Calculated properties

crystal  symmetry  case  functional  remark  result
ZrRuN2  R-3m  +2% biaxial strain in the (0001) plane, other dimensions held  PET-OMAD-S+D3(BJ) (machine-learned potential)  -  ΔE vs. the undeformed cell 20.19 meV/atom; direction-averaged in-plane stress σ<sub>ip</sub> (positive for tension) 14.57 GPa
rock-salt LaAs  Fm-3m  -3.6% biaxial strain in the (001) plane, other dimensions held  CHGNet 0.3.0 (machine-learned potential)  -  ΔE vs. the undeformed cell 37.60 meV/atom; direction-averaged in-plane stress σ<sub>ip</sub> (positive for tension) -5.786 GPa
MgZnHf<sub>2</sub>O<sub>6</sub>  R3, no. 146  +1% biaxial strain in the (11-20) plane, other dimensions held  PET-OMat-S+D3(BJ) (machine-learned potential)  -  ΔE vs. the undeformed cell 2.769 meV/atom; direction-averaged in-plane stress σ<sub>ip</sub> (positive for tension) 3.717 GPa
TaAl<sub>5</sub>  R-3c, no. 167  +0.75% uniaxial strain along [0001]  EAM (force field)  doubtful: it relaxed to a cell whose proportions differ from the given one's by over 8%  ΔE vs. the undeformed cell 0.230 meV/atom; uniaxial stress (tension positive) 0.607 GPa
NaLiAg<sub>2</sub>In<sub>4</sub>S<sub>8</sub>  C2, no. 5  +4.5% biaxial strain in the (001) plane  CHGNet 0.3.0+D3(BJ) (machine-learned potential)  -  ΔE vs. the undeformed cell 4.493 meV/atom; direction-averaged in-plane stress σ<sub>ip</sub> (positive for tension) 0.858 GPa
Pb2SeTe  Pmc21  +3% biaxial strain in the (100) plane  MACE-MPA-0 (machine-learned potential)  -  ΔE vs. the undeformed cell 8.114 meV/atom; direction-averaged in-plane stress σ<sub>ip</sub> (positive for tension) 1.195 GPa
Ga<sub>3</sub>NO<sub>3</sub>  P6<sub>3</sub>/m, no. 176  +1% biaxial strain in the (0001) plane  PET-OMAD-S (machine-learned potential)  -  ΔE vs. the undeformed cell 2.126 meV/atom; direction-averaged in-plane stress σ<sub>ip</sub> (positive for tension) 2.621 GPa
Ba2ScTaO6  Pmm2  -2% biaxial strain in the (010) plane  PBEsol  -  ΔE vs. the undeformed cell 13.58 meV/atom; direction-averaged in-plane stress σ<sub>ip</sub> (positive for tension) -8.103 GPa
ZnHgSeTe  R3m, no. 160  -4.5% biaxial strain in the (10-10) plane  PBEsol  -  ΔE vs. the undeformed cell 26.66 meV/atom; direction-averaged in-plane stress σ<sub>ip</sub> (positive for tension) -3.190 GPa
Mg2ZnO3  P-3m1  -0.8% biaxial strain in the (0001) plane  rigid-ion Morse (force field)  -  ΔE vs. the undeformed cell 1.381 meV/atom; direction-averaged in-plane stress σ<sub>ip</sub> (positive for tension) -2.992 GPa
Zr4WC5  R-3m  -1% biaxial strain in the (0001) plane  PET-OMAD-S (machine-learned potential)  -  ΔE vs. the undeformed cell 3.680 meV/atom; direction-averaged in-plane stress σ<sub>ip</sub> (positive for tension) -4.937 GPa
ordered Ga<sub>0.5</sub>Al<sub>0.5</sub>As  P3m1, no. 156  +4.5% biaxial strain in the (0001) plane, other dimensions held  PET-OMat-S (machine-learned potential)  -  ΔE vs. the undeformed cell 42.72 meV/atom; direction-averaged in-plane stress σ<sub>ip</sub> (positive for tension) 5.773 GPa
HfNbSe<sub>4</sub>  -  2D form, +1% uniaxial strain in its plane, at right angles to a shortest lattice vector  PET-MAD-S 1.6 (machine-learned potential)  -  ΔE vs. the undeformed cell 0.710 meV/atom; in-plane uniaxial stress (+ tensile, − compressive) 0.599 N/m
AlF<sub>3</sub> (aluminium fluoride)  Pm-3m, no. 221  -1.5% uniaxial strain along [001]  SCAN  -  ΔE vs. the undeformed cell 3.954 meV/atom; uniaxial stress (tension positive) -5.365 GPa
ordered Mg<sub>0.25</sub>Zn<sub>0.75</sub>O  Pm, no. 6  +1.5% shear strain between [001] and [100]  rigid-ion Morse (force field)  -  ΔE vs. the undeformed cell 0.345 meV/atom; τ<sub>shear</sub> 0.630 GPa
C40 vanadium disilicide  P6<sub>4</sub>22, no. 181  -4.5% uniaxial strain along [11-20], other dimensions held  PET-OMat-S (machine-learned potential)  -  ΔE vs. the undeformed cell 31.21 meV/atom; uniaxial stress (tension positive) -18.50 GPa
Ga<sub>2</sub>O<sub>3</sub> (gallium(III) oxide)  R-3, no. 148  -2.4% uniaxial strain along [0001]  SevenNet-0 (machine-learned potential)  -  ΔE vs. the undeformed cell 3.902 meV/atom; uniaxial stress (tension positive) -4.955 GPa
anatase-type tin dioxide  -  +2.4% biaxial strain in the (001) plane, other dimensions held  revPBE+D3(BJ)  -  ΔE vs. the undeformed cell 15.67 meV/atom; direction-averaged in-plane stress σ<sub>ip</sub> (positive for tension) 6.963 GPa
RuNiGe<sub>2</sub>  P4/mmm, no. 123  +3.6% shear strain between [110] and [001]  PET-OMat-S (machine-learned potential)  -  ΔE vs. the undeformed cell 1.527 meV/atom; τ<sub>shear</sub> 0.993 GPa
HfSn<sub>3</sub>S<sub>8</sub>  -  2D form, +1% biaxial strain in its plane  PBE  -  ΔE vs. the undeformed cell 1.920 meV/atom; average in-plane stress σ<sub>2D</sub> (+ tensile, − compressive) 0.792 N/m
Cd3S2Se  P3m1  +1.5% biaxial strain in the (0001) plane  PET-OMAD-S (machine-learned potential)  -  ΔE vs. the undeformed cell 3.366 meV/atom; direction-averaged in-plane stress σ<sub>ip</sub> (positive for tension) 1.341 GPa
Hg2ZnS2Se  P3m1  -3% uniaxial strain along [1-100]  Stillinger-Weber (force field)  -  ΔE vs. the undeformed cell 4.664 meV/atom; uniaxial stress (tension positive) -1.961 GPa
ordered Ga<sub>0.75</sub>Al<sub>0.25</sub>N  P-43m, no. 215  +1% biaxial strain in the (110) plane  GFN1-xTB (tight binding)  -  ΔE vs. the undeformed cell 1.571 meV/atom; direction-averaged in-plane stress σ<sub>ip</sub> (positive for tension) 1.928 GPa
RbLaS2  R-3m  +1.6% uniaxial strain along [0001]  MACE-MPA-0+D3(BJ) (machine-learned potential)  -  ΔE vs. the undeformed cell 1.249 meV/atom; uniaxial stress (tension positive) 0.837 GPa
Sr3ZrHf2O9  P4/mmm  +3% biaxial strain in the (001) plane  PET-MAD-S 1.6 (machine-learned potential)  -  ΔE vs. the undeformed cell 28.18 meV/atom; direction-averaged in-plane stress σ<sub>ip</sub> (positive for tension) 10.12 GPa
WSSe  P-6m2, no. 187  +2.4% biaxial strain in the (0001) plane, other dimensions held  PBE+D3(BJ)  -  ΔE vs. the undeformed cell 16.53 meV/atom; direction-averaged in-plane stress σ<sub>ip</sub> (positive for tension) 5.827 GPa
BN (boron nitride)  -  2D form, +1.5% biaxial strain in its plane  MACE-MPA-0 (machine-learned potential)  -  ΔE vs. the undeformed cell 9.781 meV/atom; average in-plane stress σ<sub>2D</sub> (+ tensile, − compressive) 3.726 N/m
ScInB2O6  R-3  -1.2% uniaxial strain along [1-100]  PET-MAD-S 1.6 (machine-learned potential)  -  ΔE vs. the undeformed cell 1.098 meV/atom; uniaxial stress (tension positive) -2.837 GPa
Ba<sub>2</sub>TiSnO<sub>6</sub>  P4/mmm, no. 123  +1% biaxial strain in the (100) plane  rigid-ion Morse (force field)  -  ΔE vs. the undeformed cell 2.692 meV/atom; direction-averaged in-plane stress σ<sub>ip</sub> (positive for tension) 3.161 GPa
ordered Pb<sub>3</sub>P<sub>0.5</sub>As<sub>1.5</sub>  R-3m, no. 166  +1.5% biaxial strain in the (0001) plane  rev-vdW-DF2  -  ΔE vs. the undeformed cell 1.627 meV/atom; direction-averaged in-plane stress σ<sub>ip</sub> (positive for tension) 0.506 GPa
SnSi5  P3m1  +1.2% biaxial strain in the (0001) plane  PBEsol  -  ΔE vs. the undeformed cell 3.528 meV/atom; direction-averaged in-plane stress σ<sub>ip</sub> (positive for tension) 2.097 GPa
alpha-germanium monosulfide  -  +2% uniaxial strain along [010], other dimensions held  rev-vdW-DF2  -  ΔE vs. the undeformed cell 2.136 meV/atom; uniaxial stress (tension positive) 1.784 GPa